{"formula": "VK3B2O6", "sg": "Pnnm, no. 58", "xc": "PBE+U", "cell volume per atom [Å³ per atom]": 13.3}
{"formula": "Ni4Si3Ge", "sg": "Pm", "case": "+1% uniaxial strain along [100]", "xc": "PET-MAD-S 1.6 (machine-learned potential)", "cell volume per atom [Å³ per atom]": 12.3}
{"formula": "Hf2CN", "sg": "Fd-3m", "xc": "DFT (PBEsol)", "ΔHf [eV atom⁻¹]": -1.57}
{"formula": "WReSe4", "case": "two-dimensional structure", "xc": "WC", "electron work function [eV]": 4.77}
{"formula": "ZnK6S4", "sg": "P6_3mc, no. 186", "xc": "DFT (PBEsol)", "remark": "doubtful", "directional harmonic mean hole mass ⟨1/mh*⟩⁻¹ [mₑ]": 1.372}
{"formula": "ordered SrHf0.5Zr0.5O3", "sg": "P4/mmm, no. 123", "case": "P = 5 GPa", "xc": "DFT (PBEsol)", "calculated band gap [eV]": 3.50}
{"formula": "Y3KS3TeSe", "sg": "P-6, no. 174", "xc": "revPBE", "directional harmonic mean hole mass ⟨1/mh*⟩⁻¹ [mₑ]": 0.773}
{"formula": "1T-SnSSe", "xc": "PBE+D3(BJ)", "remark": "doubtful", "static εr": 18.3}